Calculated properties

formula & symmetry & method & isochoric specific heat capacity (298 K) [J g⁻¹ K⁻¹] \\
\hline
YScCF2 & P3m1 & r²SCAN & 0.565 \\
ahlfeldite (NiSeO$_3$·2H$_2$O) & - & r²SCAN+U & 0.711 \\
Fe2(SeO4)3 & R-3 & r²SCAN+U & 0.567 \\
AlSb & F-43m & r²SCAN+rVV10 & 0.305 \\
Cu$_2$HfTe$_2$Se & C2/m, #12 & r²SCAN & 0.226 \\
Cr2VS4 & Cm & r²SCAN & 0.542 \\
Ba2Ca(BO3)2 & R-3m & r²SCAN & 0.444 \\
CrVS$_3$ & P2$_1$/m, #11 & r²SCAN & 0.549 \\
Sr$_3$CoRhO$_6$ & C2/c, #15 & r²SCAN+U & 0.438 \\
MgZnSe$_2$ & I$\bar{4}$2d, #122 & r²SCAN+rVV10 & 0.375 \\
Fr$_2$LiCeBr$_6$ & Fm$\bar{3}$m, #225 & r²SCAN+U & 0.228 \\
Pd(SO$_4$)$_2$ & C2/m, #12 & r²SCAN+rVV10 & 0.578 \\
Mg$_2$VO$_3$ & Immm, #71 & r²SCAN+U & 0.762 \\
Y$_6$Al$_2$SiS$_{14}$ & P3, #143 & r²SCAN & 0.479 \\
InGeS$_3$ & P$\bar{3}$1m, #162 & r²SCAN+rVV10 & 0.396 \\
K$_5$ScO$_4$ & Pmmn, #59 & r²SCAN & 0.726 \\